PBEsol predicts that NbCoSn half-Heusler (+1.5% isotropic strain within the (001) plane) has a lowest optical phonon at the zone centre (negative if imaginary) of 197.5 cm⁻¹.
PBE predicts that tetragonal barium peroxide has a lowest optical phonon at the zone centre (negative if imaginary) of 131.7 cm⁻¹, a mean electronic relative permittivity of 3.526, a long-wavelength refractive index (mean over directions) of 1.878 and a birefringence (extraordinary less ordinary index) of 0.059. Experimentally, it has a refractive index of 1.775 (at 589 nm, middle principal value).
PBEsol gives LaSO [Cmce] (uniaxial strain ε = -1.5% along [100]) a lowest optical phonon at the zone centre (negative if imaginary) of 71.95 cm⁻¹.
PET-OMAD-S (machine-learned potential) gives WMoN2 [Pmm2] a lowest optical phonon at the zone centre (negative if imaginary) of 123.6 cm⁻¹.
PET-OMat-S (machine-learned potential) predicts that LuCoMnO4 [R3m] has a lowest optical phonon at the zone centre (negative if imaginary) of 89.37 cm⁻¹.
SevenNet-0 (machine-learned potential) predicts that TlNaNiF4 [I4mm] has a lowest optical phonon at the zone centre (negative if imaginary) of -32.95 cm⁻¹.
EAM (force field) predicts that NiCuAl [F-43m] has a lowest optical phonon at the zone centre (negative if imaginary) of 187.0 cm⁻¹.
PBE gives InGaPAs [P3m1] a lowest optical phonon at the zone centre (negative if imaginary) of 53.47 cm⁻¹.
MACE-MPA-0 (machine-learned potential) gives YSc2N3 [P-3m1] a lowest optical phonon at the zone centre (negative if imaginary) of 151.2 cm⁻¹.
PET-OMAD-S (machine-learned potential) predicts that In6PAs5 [P3m1] has a lowest optical phonon at the zone centre (negative if imaginary) of 27.90 cm⁻¹.
MACE-MPA-0 (machine-learned potential) predicts that PtPdNi2Ge4 [Pm] has a lowest optical phonon at the zone centre (negative if imaginary) of 66.41 cm⁻¹.
PET-MAD-S 1.6 (machine-learned potential) gives TiPtSi [Pnma] (-1% isotropic strain within the (010) plane) a lowest optical phonon at the zone centre (negative if imaginary) of 70.14 cm⁻¹.
PET-MAD-S 1.6+D3(BJ) (machine-learned potential) predicts that ordered Sc0.5In0.5N [C2/m] has a lowest optical phonon at the zone centre (negative if imaginary) of 122.8 cm⁻¹.
optB86b-vdW predicts that ruthenium metal (Ru) (+1.5% isotropic strain within the (0001) plane) has a lowest optical phonon at the zone centre (negative if imaginary) of 191.1 cm⁻¹.
SevenNet-0 (machine-learned potential) gives RuMnAl2 [P4/mmm] a lowest optical phonon at the zone centre (negative if imaginary) of 108.0 cm⁻¹.
LDA+U gives Cd2MgWO6 [I4/m] a lowest optical phonon at the zone centre (negative if imaginary) of -190.5 cm⁻¹.